Calculated properties

HSE06 run on all-amorphous Al₂O₃-on-InGaZn₄O₇ stack, Zn atom (bonded to 4 O at 1.91 to 2.15 Å; 2.1 Å from the defect's centre; 0.1 Å into the amorphous Al2O3 from the interface) at an O vacancy (charge +2; 1.0 Å into the amorphous InGaZn4O7 from the interface) in a stack (remark: one small model of the interface; includes a wider rearrangement of the stack) finished: intrinsic-atomic-orbital (IAO) charge of Zn (ground state) = 1.53 e